MgCdHgTe₃ [Cm, monoclinic], Al_Hg, 1 in every 6 substituted by r2SCAN+SOC (remark: doubtful: it includes the strain energy of another functional's geometry) -> substitutional energy 0.16 eV
MAX-phase Ti₂GaC, Mn_Ga, 1 in every 8 substituted by DFT (PBEsol) -> substitutional energy 2.28 eV